- gas-phase silyl group transfer between SiH$_2$Cl$_2$ and Si$_2$H$_6$ producing SiH$_3$SiH$_2$Cl and SiH$_3$Cl: ωB97X-D3(BJ) length of the reacting Si–Cl bond in the first reactant 2.04 Å, Mayer bond order in reactant 1 of the Si–Cl bond involved in the reaction 1.18, Hirshfeld partial charge on the Si atom of the first reactant 0.35 e, length of the reacting Si–Si bond in the second reactant 2.33 Å, Mayer bond order (MBO) of the second reactant's reacting Si–Si bond 0.95, Hirshfeld atomic charge of Si at the reaction center in reactant 2 0.2 e
- gaseous SiCl(SH), name: chloro(sulfanyl)silicon: ωB97X-D3(BJ) Si–Cl interatomic distance 2.080 Å, Si–S interatomic distance 2.121 Å, Cl–Si–S angle 97 °